gaseous SnMe2(NH2), name: amidodimethyltin by binary-encounter-Bethe (BEB) theory on G0W0 levels//ωB97X-D3(BJ) (remark: not checked against measurements) → total electron-impact ionization cross section at 50 eV 13.8 Å², total electron-impact ionization cross section at 70 eV 14.1 Å², total electron-impact ionization cross section at 100 eV 13.4 Å², total electron-impact ionization cross section at 200 eV 10.2 Å², total electron-impact ionization cross section at 500 eV 5.81 Å², total electron-impact ionization cross section at 1000 eV 3.48 Å²